Calculated properties

## clean AlN(10-10) surface, reaction SiH2Cl2(g) → SiH2Cl* + Cl* (dissociative adsorption; SiH2Cl goes to the N atom and Cl to the Al atom) at two bonded surface atoms (bare Al and bare N), 1.23 nm² supercell
RPBE//r²SCAN+rVV10 results
remark: not checked against measurements; the path is probably at a poor site
ΔE_rxn (separated reactants → product): -2.34 eV

## P63mc ZnO containing 1.2×10²¹ cm⁻³ of Bi_Zn substitutional defects (2.78% of Zn sites), periodically repeated neutral dopants, lattice constants fixed at the undoped r2SCAN values, no SOC
HSE06 on r²SCAN geometries results
remark: not checked against measurements
theoretical mean energy of the in-gap impurity band above the valence band maximum: 0.39 eV
theoretical E_min − E_VBM for the impurity band in the gap: 0.14 eV
theoretical upper edge of the in-gap impurity band relative to the VBM: 0.43 eV
occupancy of the in-gap impurity band: 100 %
projection of the in-gap impurity band onto the Bi atom: 21 %
contribution of the atoms neighboring Bi to the in-gap impurity band: 58 %

## amorphous form of In2O3, O atom (bonded to 3 In; 2.98 Å from the defect) at an O vacancy (charge +2; the missing O was bonded to 3 In; nearest metals In at 2.1 Å, In at 2.2 Å, In at 2.5 Å, In at 3.4 Å and In at 3.8 Å)
r2SCAN meta-GGA results
remark: such values missed their lab check; a learned potential made the glass
¹⁷O quadrupolar coupling constant C_Q: 5.56 MHz
η (EFG): 0.37

## 4H-silicon carbide, (O_C + Ti_Si) complex, 4H phase, S = 1/2 center at the C h site and Si k site, net charge -1 e, local symmetry close to Cs
DD-PBE0 on HSE06 geometries results
total spin population on the C atoms: 0.10 electrons
total spin population on the O atoms: 0.00 electrons
total spin population on the Si atoms: 0.11 electrons
total spin population on the Ti atoms: 0.79 electrons

## O vacancy complexed with added fluorine near the interface of a HfO2 film with its Si(001) substrate, depth 1.1 Å into a-HfO2 above interface 1, the upper Si(001) face
HISS results
remark: one site in one model; includes a wider rearrangement of the stack; the same calculation in HSE06 missed its lab check
E(+1/-1) − EV, with EV of Si: 1.30 eV

## gallium antimonide (space group F-43m, No. 216), shear plane (001), shear direction [110], remaining stresses zero
r2SCAN meta-GGA results
remark: this method missed its lab check
ideal shear strength (first maximum of the true stress): 8.02 GPa
theoretical strength as a fraction of the shear modulus (τth/μ): 0.185

## NH3* decomposition to NH2* + H* over Mo(110) in the presence of coadsorbed ethylcyclopentadienyl (EtCp) at 2.3 nm⁻², surface cell area 1.75 nm²
RPBE//rev-vdW-DF2 results
remark: the reactant is unbound in this method, so this means little
activation energy (Ea) relative to the adsorbed reactant state: 0.61 eV

## hafnon (hafnium silicate), (La_Hf + Ti_Hf) complex, charge +1, spin 1, about C1 symmetry, nucleus: O with 1 Si at 1.64 Å and 1 Hf at 2.07 Å, with the most spin
r²SCAN on HSE06 geometries results
remark: in a test radical the isotropic part was over 25% off the all-electron value
isotropic ¹⁷O hyperfine constant A_iso: -42.9 MHz
¹⁷O anisotropic hfi parameter (A∥ − a)/2: -44.8 MHz

## a free-standing (100) film of 6 cation layers cut from polar orthorhombic (Pca21) Hf0.5Zr0.5O2, polar axis c, Hf and Zr in alternate planes, 1×2 cell, bare, doped with 1 Zn for Hf and 1 O vacancy per 51 Å² cell, dopants in the middle layers
r²SCAN+rVV10 results
remark: not checked against measurements; the doped film is only metastable; includes a rearrangement of a face; its sign can depend on which middle layer the dopants took
doping-induced shift in the vacuum-level offset (high-E_vac side minus low-E_vac side, as assigned before doping): 0.07 eV

## a-C:H (36 at.% H, C96H54), reaction C=C + NH3 → C(NH2)-CH of one molecule with one C=C bond, at one 1.35 Å bond picked for a low transition state and for a low product, with the attacked C bonded to 1 H and 2 C, and the double bond's other C to 1 H and 2 C at angles of 118° and 126° to the bond
rev-vdW-DF2 on r²SCAN+rVV10 geometries results
remark: barely checked against measurements; the glass is a bond-switching model; probably about 0.2 eV too low, to judge by coupled cluster on molecules
barrier height ΔE‡ relative to the infinitely separated molecule and glass: 1.61 eV
barrier height from the molecule's lowest-energy configuration adjacent to the bond: 2.00 eV

## aqueous cleavage of the Si-P bond of SiF3-PH2 (a cluster model of phosphorus-doped silicon) by HF, 1 M etchant, 3 more waters treated explicitly, associative channel
DLPNO-CCSD(T)/CBS//B3LYP-D4 plus ωB97M-V/SMD solvation results
remark: this method missed its lab check
Gibbs energy of activation at 25 °C taken as the largest increase from the reactants or any preceding minimum: 43.6 kJ/mol
log10 of the Eyring rate constant per bond (s⁻¹) at 25 °C and 1 M etchant: 5.2

## reaction Sc(Me-amd)Cp2* → Sc(cyclo[CCHCHCHCH])(Me-amd)(Cp)* + H* on Al/Sc-terminated Al3Sc(111) precovered with 2.0 (Cp) per nm², 2.03 nm² cell, Me-amd: N,N'-dimethylacetamidinate
rev-vdW-DF2 results
carbon-hydrogen distance in the activated complex (bond being broken): 1.75 angstrom
abs(ν_imag) at the TS, rigid slab: 694 cm^-1
q_Bader(ads) at the TS: -1.07 e
ZPE(TS) − ZPE(reactant state): -0.20 eV

## dimer-reconstructed Si(100)-(2×1) surface with each dimer atom capped by one Cl, etch step Cl(g) → Cl (on its neighbour Si), with the surface's Si-Si parted (the first reaction of Cl• near the C-Si back bond of (*Si)2CCl2; once the site has reacted with 1 Cl2; C in place of the reacting Si atom), 1.18 nm² surface cell
RPBE//r²SCAN+rVV10 results
remark: not checked against measurements; includes the strain of a crowded layer; without the halogen atom's spin-orbit coupling
adsorption energy E_ads prior to reaction, with negative values for exothermic adsorption: -0.12 eV

## zinc-blende boron nitride, Mg_B center, charge 0, spin 1/2, about C3v symmetry, nucleus: N with 3 B at 1.53 Å and 1 Mg at 1.87 Å, with the most spin
HSE06 hybrid DFT results
isotropic ¹⁴N hfcc: 21.4 MHz
axial part b of the ¹⁴N hyperfine interaction (A∥ = a_iso + 2b): 24.8 MHz
¹⁴N NQCC: 1.11 MHz
quadrupole asymmetry parameter: 0.00
N↑ − N↓ in the atom's Voronoi cell: 0.434 electrons
s-orbital spin population in the atom's PAW sphere: 0.014 electrons

## bare β-Ga2O3(010), ordered monolayer of the amine C10H6F17N (R-NH2 → RNH2*, R = 1H,1H,2H,2H-perfluorodecyl), 1.46 molecules per nm², 1 per cell
rev-vdW-DF2 results
remark: this kind of calculation missed its lab check
d_SAM (top uncoated-surface atom to top adsorbate atom, excl. H): 7.2 angstrom

## partially Br-substituted Ge(111):H (one H per top Ge atom, 4.8 H nm⁻² exchanged for Br), 1.25 nm² surface cell
r²SCAN+rVV10 results
remark: from a provisional projection
initial-state average ICOHP of the back bonds to Ge left unbroken, for surface Ge that gains 1 added Br neighbours: -5.29 eV
mean ICOHP per intact Ge–Ge back bond in the modified surface, surface Ge carrying 1 added Br: -5.26 eV

## 4H-SiC(1-100) with an overlayer of SiO2, Si atom (bonded to 3 C at 1.89 to 1.97 Å and 1 Si at 2.59 Å; 1.9 Å from the defect's centre; 1.9 Å into the 4H-SiC from the interface) at a C vacancy (charge -2; 3.7 Å into the 4H-SiC from the interface) in a stack
HSE06 ΔSCF results
remark: atoms' shifts narrowly missed their lab check; one small model of the interface; the frozen core made Si's shifts 12% too large in test molecules
ΔEB(Si 2p) relative to the mean EB inside the 4H-SiC without the defect: -1.92 eV

## O-enriched TiN(001)/monoclinic HfO2(010)/TiN(001) heterostructure (O excess of 7.5 nm⁻²), O atom (bonded to 1 Ti at 1.98 Å and 2 Hf at 2.12 Å; 2.4 Å from the defect's centre; 1.9 Å into the monoclinic HfO2(010) from the electrode's outer plane) at an O vacancy (4.1 Å into the monoclinic HfO2(010) from the electrode's outer plane) in a stack
r²SCAN ΔSCF results
remark: atoms' shifts narrowly missed their lab check; one small model of the interface; includes a wider rearrangement of the stack; atoms move off their sites; the defect has rebonded away from its first site; a lower structure may be missing
O 1s chemical shift relative to the same atom in the absence of the defect: 0.64 eV

## C-type yttria, (Ge_Y + O_i) complex, charge +2, spin 1/2, on the Y site with 6 O at a mean 2.28 Å, about C1 symmetry, nucleus: O with 1 O at 1.44 Å, 1 Ge at 1.92 Å and 2 Y at 2.54 to 2.68 Å, part of the defect, 2.58 Å from the atom with the most spin
HSE06 hybrid DFT results
PAW-sphere p spin population of the atom: 0.062 electrons

## gaseous SiFClBr2, name: dibromochlorofluorosilane
binary-encounter-Bethe (BEB) theory on G0W0 levels//ωB97X-D3(BJ) results
remark: this method missed its lab check
total electron ionization (EI) cross-section maximum: 14.5 Å²

## (-111) facet of monoclinic HfO2 hydroxylated to 2.3 terminal and 2.3 bridging OH sites per nm², band of the Hf-O stretch of OH bonded to Ga and Hf (mixed with the Ga-O stretch of OH bonded to Ga and Hf; one mode per cell) at the reacting site after the step O-H* + GaEt3 → O-GaEt2* + C2H6, cell area 1.3 nm²
r²SCAN+rVV10 results
remark: the product may have lower forms; less sure, as it couples to atoms that were held
fraction of the band's vibrational character from the assigned motion: 46 %

## O-vacancy defect close to the Al2O3 (amorphous)/ZnO(11-20) heterointerface, 2.3 Å into the ZnO from interface 1, total charge +2, reaction: H in the O vacancy + H on a nearby anion → the vacancy + H2
r²SCAN + transition-state theory with a kT/h prefactor results
remark: one path at one site in one model; the H2 is bound to the site; not checked against measurements
log10 of the ZPE-corrected forward rate constant in s⁻¹ at 125 °C: 0.3
log10 of the ZPE-corrected forward rate constant in s⁻¹ at 400 °C: 5.7

## amorphous In-Ga-Zn oxide (In:Ga:Zn = 1:3:2), Ga atom (bonded to 5 O; 3.81 Å from the defect) at interstitial H (charge -1; as a hydroxyl; nearest metals Zn at 2.4 Å, Ga at 2.4 Å, In at 2.7 Å, Zn at 2.8 Å and Zn at 2.8 Å)
r2SCAN meta-GGA results
remark: such values missed their lab check; a learned potential made the glass; metals trap two of the electrons, and in HSE06 such forms are almost never as stable as charge +1; the sign means little, as η is near 1
NQCC C_Q for Ga-71: -9.4 MHz
η (EFG): 0.93

## gas-phase abstraction Sc(acac)3 + OH → Sc(CH3C(O)CHC(CH2)O)(acac)2 + H2O, acac: acetylacetonate
r²SCAN-D4//ωB97X-D3(BJ) results
remark: the same calculation in ωB97M-V missed its lab check on transition metals' reaction enthalpies
ΔrH(298 K): -106.6 kJ/mol